First-principles data

LiGe2As3 in Imm2 by GGA-PBEsol => formation energy -0.1 eV per atom
K8NaLi3As4 in Imm2 by TPSS (remark: doubtful: it includes the strain energy of another functional's geometry) => formation energy -0.4 eV per atom
BaAg2GeSSe3 in Cm by HSE06 hybrid DFT => formation energy -0.9 eV per atom
VS in Fm-3m by GGA-PBEsol (remark: not the ground state) => formation energy -0.6 eV per atom [experimental value: VS (phase not stated): formation enthalpy -188 kJ/mol (298 K)]